First-principles data

We ran r2SCAN ΔSCF on r2SCAN+rVV10 geometries on a surface Ti atom (bonded to 5 N, and to C of the adsorbate; level with the adsorbate-free surface's top heavy atom) beside intact adsorbed acetone on clean (100)-oriented TiN surface (coverage 0.86 per nm²) (remark: its lab check passed, but had no case like this; its calibration, in a metal, may not carry over) and found that its binding energy of the Ti 2p3/2 photoemission line (zero at the Fermi level, calibrated using one measured line) is 454.97 eV.

When a surface Ti atom (bonded to 8 Si, and to I of the adsorbate; level with the adsorbate-free surface's top heavy atom; one of 2 alike) beside intact adsorbed SiH2I2 on clean C54-TiSi$_2$(001) (coverage 0.64 per nm²) is calculated with r2SCAN ΔSCF on r2SCAN+rVV10 geometries (remark: its lab check passed, but had no case like this; the thin slab distorts; the surface is metastable, as it has a lower form; its calibration, in a metal, may not carry over; at best metastable, as a reacted form is lower), the binding energy of the Ti 2p3/2 photoemission line (zero at the Fermi level, calibrated using one measured line) is 453.84 eV.

We ran r2SCAN ΔSCF on the mean line of the regular Ti atoms inside the electrode in a stack of amorphous HfO2 between TiN(001) electrodes with 5.2 more O per nm² (remark: one small model of the interface; the stack has a lower, rebuilt form) and found that its titanium 2p3/2 photoelectron binding energy E$_b$ below the Fermi level, calibrated to one experimental reference line is 455.06 eV.

We ran r2SCAN ΔSCF on a Ti atom (bonded to 6 O at 1.89 to 2.21 Å and 1 N at 2.16 Å; bonded to the added O; 2.0 Å into the amorphous Al2O3 from the electrode's outer plane) at interstitial O (2.1 Å into the amorphous Al2O3 from the electrode's outer plane) in a stack of a-Al$_2$O$_3$ between two TiN(001) contacts (5.2 extra O/nm²) (remark: atoms' shifts narrowly missed their lab check; one small model of the interface; the stack has a lower, rebuilt form; includes a wider rearrangement of the stack; atoms move off their sites; a final state screened by an electron from the metal, up to 1 eV under the poorly screened one) and found that its titanium 2p3/2 photoelectron binding energy E$_b$ below the Fermi level, calibrated to one experimental reference line is 456.64 eV and its Ti 2p core-level shift relative to the mean binding energy inside the defect-free electrode is 1.61 eV.

We ran r2SCAN ΔSCF on r2SCAN+rVV10 geometries on a Ti atom (in Cl2Ti; bonded to 2 Cl, and to 4 Mo of the surface) of reacted TiCl4 (split into Cl2Ti (on Mo) and 2 × Cl (on Mo)) on clean (110) surface of molybdenum (coverage 0.89 per nm²) (remark: its lab check passed, but had no case like this; its calibration, in a metal, may not carry over; other products may be lower; less sure for a transition metal in a compound) and found that its binding energy of the Ti 2p3/2 photoemission line (zero at the Fermi level, calibrated using one measured line) is 454.17 eV.

We ran PBEsol ΔSCF on r2SCAN geometries on a Ti atom (bonded to 1 O at 2.05 Å and 5 N at 2.08 to 2.15 Å; bonded to the added O; 4.2 Å into the electrode from the electrode's outer plane) at interstitial O (2.4 Å into the electrode from the electrode's outer plane) in a stack of monoclinic ZrO2(010) between TiN(001) electrodes with 5.5 more O per nm² (remark: atoms' shifts narrowly missed their lab check; one small model of the interface; includes a wider rearrangement of the stack; atoms move off their sites) and found that its titanium 2p3/2 photoelectron binding energy E$_b$ below the Fermi level, calibrated to one experimental reference line is 455.56 eV, its Ti 2p core-level shift relative to the mean binding energy inside the defect-free electrode is 0.08 eV, its initial-state part of ΔE$_B$(Ti 2p) w.r.t. the mean E$_B$ of interior electrode sites with the defect absent is 0.10 eV and its contribution of final-state effects to the titanium 2p XPS shift from the mean peak position inside the electrode of the defect-free system is -0.02 eV.

When a Ti atom (bonded to 3 N at 2.05 to 2.10 Å, 1 O at 2.31 Å and 1 Zr at 3.46 Å; in the electrode's outer plane that the polarization points towards) in a stack of o-Hf$_{0.5}$Zr$_{0.5}$O$_2$ layer with a TiN(111) electrode on each side is calculated with PBEsol ΔSCF on r2SCAN geometries (remark: atoms' shifts narrowly missed their lab check; one small model of the interface; the stack's own moments are left out), the titanium 2p3/2 photoelectron binding energy E$_b$ below the Fermi level, calibrated to one experimental reference line is 454.95 eV, the shift in Ti 2p binding energy from its average over the electrode's interior titanium atoms is -0.61 eV, the Ti 2p BE shift due to initial-state effects, relative to the average BE inside the electrode is -0.62 eV and the core-hole screening contribution to the Ti 2p binding energy shift from the average line position inside the electrode is 0.01 eV.

We ran LAK ΔSCF on r2SCAN geometries on the mean line of the regular Ti atoms inside the electrode in a stack of monoclinic HfO$_2$(001) sandwiched between Ti$_3$AlC(001) electrodes (remark: one small model of the interface) and found that its titanium 2p3/2 photoelectron binding energy E$_b$ below the Fermi level, calibrated to one experimental reference line is 454.11 eV.

When a Ti atom (bonded to 5 N at 2.02 to 2.12 Å; 2.2 Å into the electrode from the electrode's outer plane) in a stack of a-SiO$_2$ between two TiN(001) contacts (1.7 extra O/nm²) is calculated with r2SCAN ΔSCF (remark: atoms' shifts narrowly missed their lab check; one small model of the interface), the titanium 2p3/2 photoelectron binding energy E$_b$ below the Fermi level, calibrated to one experimental reference line is 454.89 eV and the shift in Ti 2p binding energy from its average over the electrode's interior titanium atoms is -0.20 eV.

We ran RPBE ΔSCF on r2SCAN+rVV10 geometries on a Ti atom (bonded to 4 O) of gaseous tetraisopropoxotitanium (Ti(OiPr)4) (isolated molecule) (remark: its calibration, in a metal, may not carry over; less sure for a transition metal in a compound) and found that its Ti 2p3/2 CEBE (vs. vacuum, calibrated to one measured line) is 462.00 eV.

We ran PBEsol ΔSCF on r2SCAN+rVV10 geometries on a Ti atom (bonded to 4 Cl, and to O of the surface) of intact adsorbed TiCl4 on amorphous HfO2 with 6.7 OH per nm² (coverage 0.84 per nm²) (remark: its lab check passed, but had no case like this; one small patch, and a learned potential made the glass; its calibration, in a metal, may not carry over; a bond of the surface opens; less sure for a transition metal in a compound) and found that its Ti 2p3/2 core-electron binding energy (CEBE) from the adsorbate-free substrate's vacuum level on a scale anchored to one measured line is 461.64 eV.

When a surface Ti atom (bonded to 5 O, and to Cl of the adsorbate; 1.6 Å below the adsorbate-free surface's top heavy atom) beside the adsorbed product of the step O-H* + TiCl4 → O-TiCl3* + HCl on hydroxyl-covered anatase TiO$_2$(001) with a terminal OH density of 4.7 × 10¹⁴ cm⁻² (coverage 0.78 per nm²) is calculated with PBEsol ΔSCF on r2SCAN+rVV10 geometries (remark: its lab check passed, but had no case like this; the real surface's full reconstruction is left out; its calibration, in a metal, may not carry over; the product may have lower forms; less sure for a transition metal in a compound), the Ti 2p3/2 core-electron binding energy (CEBE) from the adsorbate-free substrate's vacuum level on a scale anchored to one measured line is 462.98 eV.

We ran r2SCAN ΔSCF on r2SCAN+rVV10 geometries on a Ti atom (bonded to 4 F, and to Ir of the surface) of intact adsorbed TiF4 on clean (111) surface of iridium (coverage 0.98 per nm²) (remark: its lab check passed, but had no case like this; its calibration, in a metal, may not carry over; less sure for a transition metal in a compound) and found that its binding energy of the Ti 2p3/2 photoemission line (zero at the Fermi level, calibrated using one measured line) is 456.10 eV.